DFT results

Compound, Symmetry, Method, Remark, Heat of formation [eV per atom]
Mg2SnGeO6, C2/m, PBEsol, -, -2.05
Ge3 Pd3 Ti2 V1, Amm2, PET-OMAD-S (machine-learned potential), not the ground state, -0.62
Cu6 O8 Si1, F-43m, r2SCAN, -, -0.70
Ag2 Ca1 Se4, I41/a, r²SCAN+D3(BJ), -, -0.60
Al1 Pt1 Si1, F-43m, vdW-DF-cx, -, -0.67
Ag4 Al1 Ga1 Pd4, Cmmm, PBEsol, -, -0.43
Sn3 Te1, P4/mmm, AM05+SOC, doubtful: it includes the strain energy of another functional's geometry, -0.08
C2 Hf1 Mo3 N2, P-3m1, HSE06, doubtful: it includes the strain energy of another functional's geometry, -0.33
Mg2MoPt3, P4/mmm, r²SCAN+SOC, -, -0.65
Cs2AsF5, I4mm, r2SCAN, -, -2.68
Ge1 S3 Se3 Sn2, R3, rVV10, -, -0.30
As3 B4 Bi3 In2, P3m1, mBEEF, -, 0.42
Pt1 S8 Sn1 Ti2, P3m1, r²SCAN+rVV10, -, -1.06
ordered PbSi0.25Ge0.75, Pmm2, SOGGA, doubtful: it relaxed to a cell whose proportions differ from the given one's by over 8%, 0.27
H4 Na4 Pd1 Pt1, Cmmm, r2SCAN, -, -0.35
Al2 Ga1 In1 P4, P-42m, LDA, -, -0.45